| Crystal | Symmetry | Method | Elastic shear modulus [GPa] | Young's modulus of elasticity [GPa] | expt. |
|---|---|---|---|---|---|
| LuSb3O6 | R-3 | r2SCAN meta-GGA | 36 | 87 | - |
| Ga$_{8}$O$_{18}$B$_{4}$ | Cm, No. 8 | r2SCAN meta-GGA | 70 | 182 | - |
| ZrOS (zirconium oxide sulfide) | P2$_{1}$3, No. 198 | r2SCAN meta-GGA | 58 | 154 | - |
| GaNa$_{3}$S$_{3}$ | P2$_{1}$/c, No. 14 | r2SCAN meta-GGA | 11 | 30 | - |
| Hf8C3N2 | C2/m | r2SCAN meta-GGA | 106 | 267 | - |
| Sr2CuGaO3S | P4/nmm | r2SCAN meta-GGA | 59 | 148 | - |
| CaAl$_{2}$O$_{4}$ (calcium monoaluminate) | P2$_{1}$, No. 4 | r²SCAN+rVV10 | 50 | 125 | - |
| Tl2S5 | P212121 | r²SCAN+rVV10 | 8 | 21 | - |
| AsSeS | P2$_{1}$/c, No. 14 | r²SCAN+D4 | 7 | 19 | - |
| ordered CdTe$_{0.8}$S$_{0.2}$ | R3m, No. 160 | r2SCAN meta-GGA | 14 | 39 | - |
| Er$_{2}$GeSi$_{2}$ | Immm, No. 71 | r2SCAN meta-GGA | 58 | 143 | - |
| Zr$_{2}$SiSb$_{3}$ | P2$_{1}$/m, No. 11 | r2SCAN meta-GGA | 66 | 160 | - |
| Ga$_{3}$Sr$_{2}$ | Cmcm, No. 63 | r²SCAN+rVV10 | 29 | 69 | - |
| Au$_{4}$LaBa$_{3}$ | P4/mmm, No. 123 | r2SCAN meta-GGA | 16 | 44 | - |
| RuMn | Pm$\bar{3}$m, No. 221 | r2SCAN meta-GGA | 113 | 287 | - |
| Cu$_{2}$Mg$_{4}$Ca | P4$_{2}$/mnm, No. 136 | r2SCAN meta-GGA | 22 | 58 | - |
| BiO$_{5}$P | P2$_{1}$2$_{1}$2$_{1}$, No. 19 | r2SCAN meta-GGA | 41 | 97 | - |
| AuSb | Fm$\bar{3}$m, No. 225 | r²SCAN+rVV10 | 25 | 68 | - |
| Li$_{8}$SiO$_{6}$ (octalithium silicate) | P6$_{3}$cm, No. 185 | r²SCAN+rVV10 | 63 | 151 | - |
| WTiN$_{2}$ | P4/mmm, No. 123 | r2SCAN meta-GGA | 128 | 342 | - |
| AuSrBaN | Cmcm, No. 63 | r2SCAN meta-GGA | 19 | 50 | - |
| orthorhombic triiron boride | Pnma, No. 62 | r2SCAN meta-GGA | 107 | 274 | Fe3B (amorphous): Young's modulus = 175.5 GPa (293 K) |
| MgSc2O4 | Fd-3m | r2SCAN meta-GGA | 81 | 207 | - |
| AgMgY | P$\bar{6}$2m, No. 189 | r2SCAN meta-GGA | 21 | 56 | - |